First-principles data

hexagonal ReB (No. 187) | DFT (PBEsol) | density ρ 15.63 g/cc | energy above the convex hull of competing phases 47 meV per atom | D(EF) 0.27 per eV per atom
cubic Ba₃Mo₄O₁₂ (No. 229) | r2SCAN+rVV10 | enthalpy of formation -2.61 eV atom⁻¹